| Formula | Symmetry | System | experimental value | Theory | Result |
|---|---|---|---|---|---|
| ZnGeTeO6 | P321 | - | - | DFT (r2SCAN) | magnetic moment 0.00 μ_B/atom |
| MnSc4Zr3N8 (manganese scandium zirconium nitride) | R-3m | - | - | DFT (r2SCAN) | maximum local magnetic moment 4.08 μB; magnetization 0.00 T; Fermi-level spin polarization magnitude 0.00 %; FM stabilisation energy against the most favourable competing order -11 meV per magnetic atom |
| Li2Ti5N7 (lithium titanium nitride) | C2/m | - | - | DFT (r2SCAN) | computed bandgap 0.00 eV |
| Cu3Se4 (copper selenide) | P-3m1 | (01-12) surface | - | r²SCAN+rVV10 | γ_surf 0.29 J/m^2 |
| Li3SnTe | P4/nmm | wavelength: 555, thickness: 200 | - | PBEsol, from the optical spectrum | plasma frequency of the conduction electrons 4.21 eV |
| Ti3V2O9 (titanium vanadium oxide) | C2/c | - | - | r²SCAN+U | magnetic moment 0.00 μ_B/atom |
| Mn-Os-Al compound MnOsAl3 | I4mm | - | - | DFT (r2SCAN) | K0 149 GPa |
| Pu2C3-type La2C3(1 1 0) surface | - | - | - | DFT (r2SCAN) | γ_surf 0.82 J/m^2 |
| Tb-Ni-Al compound TbNiAl2 | Cmcm | - | - | DFT (r2SCAN) | lowest principal value of ρe-ph at 300 K from the r2SCAN functional 14.39 μΩ cm; ρ_max/ρ_min over crystal directions in r2SCAN 2.19; electrical resistivity due to phonon scattering at 77 K, calculated with Ziman's formula and the r2SCAN functional 3.23 μΩ cm; r2SCAN relative temperature coefficient of the electron-phonon resistivity, d(ln ρ)/dT, at 300 K 0.372 % per K; r2SCAN Drude scattering time τ at 300 K 14.5 fs; r2SCAN plasma frequency 3.91 eV |
| ZnSi4C4 | P-3m1 | carriers: holes | - | HSE06 with spin-orbit coupling where it matters, averaged at 300 K, over all directions | avg. mh* at the HSE06 level 0.42 m_0 |
| Be2Ge (beryllium germanide) | Fm-3m | - | - | DFT (r2SCAN) | K0 97 GPa |
| GaN (gallium nitride) | P6_3mc | temperature: 300, grain: 20 | GaN (wurtzite, P63mc): thermal conductivity 2.25 W/(cm K) (300 K) | Boltzmann equation in PET-MAD, on a structure that the potential relaxed and DFT didn't | Tr(κL)/3 at 300 K (BTE, ML interatomic potential) 213.70 W/m-K; κph at 300 K along the most thermally conductive direction, from the BTE using a machine learning potential (MLP) 213.88 W/m-K; lowest principal lattice thermal conductivity (LTC) at 300 K from a phonon BTE calculation with a machine learning potential (MLP) 213.34 W/m-K; lattice thermal conductivity anisotropy ratio κ_max/κ_min at 300 K (BTE, machine-learned potential) 1.00; isotopically pure mean κL at 300 K (MLIP, BTE) 289.92 W/m-K; avg. phonon linewidth/frequency (300 K, BTE, ML potential) 0.17 % |